First-principles data

r²SCAN run on RhNi₂CoCa₂ in C2/m, No. 12 finished: calculated bandgap energy = 0.0 eV
r²SCAN run on rubidium fluorosilicate (Rb₂SiF₆) in P3̄m1, No. 164 finished: atomic volume = 15 A^3/atom
r²SCAN+rVV10 run on Sn₆Ni₆K in R3̄m, No. 166 finished: formation energy from the elements = -0.2 eV per atom
r²SCAN+U run on YCrB₂O₆ in R3̄, No. 148 (remark: the magnetic order is undecided) finished: maximum local magnetic moment = 2.48 Bohr magnetons, saturation magnetisation μ_0M_s = 0.34 T, E(lowest non-FM order) − E(FM) = 0.0 meV per magnetic atom
HSE06 run on KPt2Te3 in R-3m finished: calculated bandgap energy = 1.0 eV
r²SCAN run on Zr₂KAs₂ in I4/mmm, No. 139 finished: total magnetic moment per atom = 0.0 μB per atom
r²SCAN run on Pd2ZnAl2 in P-3m1, (0001) surface finished: surface energy per unit area = 1.5 J/m²
r²SCAN+U run on monoclinic FePO4 in P21/c finished: formation energy from the elements = -2.2 eV per atom [lab value: FePO4 (phase not stated): formation enthalpy -299.6 kcal/mol, or -2.165 eV/atom (298 K)]